Q: What does DFT-r2SCAN give for carbon replacing silicon at the interface of C54 TiSi₂(311) on Si(111) (1.3×10¹⁴ per cm²) (remark: another sort of site lies lower; a lone dopant may differ; an idealized interface; this method failed its lab check)?
A: The electron Schottky barrier height is 0.34 eV and the ΦBp is 0.44 eV.